DFT results

Compound  Space group  Functional  Remark  Result
AlHf4N3  P63/mmc  r²SCAN  -  volume per atom 14 A^3/atom
scandium nitride (100) on a gallium phosphide (110) substrate  -  r2SCAN+rVV10  -  ideal work of separation 0.554 J m-2; smallest cross-interface atomic separation 2.04 Å; interface dipole -1.25 eV
MgMoN$_{2}$(10$\bar{1}$0) on a ScAl$_{3}$N$_{4}$(010) [wurtzite (11-20)] substrate, fit 2  -  r2SCAN+rVV10  -  ideal work of separation 1.33 J m-2; smallest cross-interface atomic separation 2.08 Å; interface dipole 0.902 eV
cesium germanium iodide (11$\bar{2}$0) on a barium bismuthate (111) substrate  -  r2SCAN+rVV10  -  ideal work of separation 0.744 J m-2; smallest cross-interface atomic separation 1.79 Å; interface dipole 0.839 eV
P4/mmm CoPt(100) on Cc Cu2SiSe3(010)  -  r2SCAN+rVV10 with HSE06 band edges  this method failed a lab check: a barrier's change between two metals on one substrate  n-type Schottky barrier height 0.729 eV; p-type Schottky barrier height 0.684 eV
amorphous SiO$_{2}$/HfO$_{2}$ stack with an oxide layer whose cations are 50% lanthanum and 50% tantalum  -  r²SCAN  a learned potential made the glass  ΔV$_{T}$ -0.384 V; thickness increase 3.13 Å; energy difference ΔE per cation relative to the parent oxide crystal -0.295 eV
yttrium tantalate (010) on a barium trisulfide (101) substrate  -  r2SCAN+rVV10  -  ideal work of separation 0.576 J m-2; smallest cross-interface atomic separation 2.76 Å; interface dipole 0.611 eV
PtCoO$_{2}$(01$\bar{1}$2) on a cubic zirconia(110) substrate, fit 3  -  r2SCAN+rVV10  -  smallest cross-interface atomic separation 1.84 Å; interface dipole 1.12 eV
indium niobate (110) on a cubic germanium telluride (110) substrate, fit 2  -  r2SCAN+rVV10  -  ideal work of separation 0.600 J m-2; smallest cross-interface atomic separation 1.87 Å; interface dipole -0.236 eV
lutetium(10$\bar{1}$0)/GeAsSe(001)  -  r2SCAN+rVV10 with HSE06 band edges  this method failed a lab check: a barrier's change between two metals on one substrate  n-type Schottky barrier height 1.31 eV; p-type Schottky barrier height 0.967 eV
aluminum fluoride (0001) on an arsenic pentoxide (101) substrate  -  r2SCAN+rVV10  -  ideal work of separation 0.833 J m-2; smallest cross-interface atomic separation 1.67 Å; interface dipole 1.97 eV
lanthanum oxybromide/zirconium nitride bromide vdW heterojunction  -  r2SCAN+rVV10 with HSE06 band edges  -  conduction band offset of the top layer with respect to the bottom layer 2.06 eV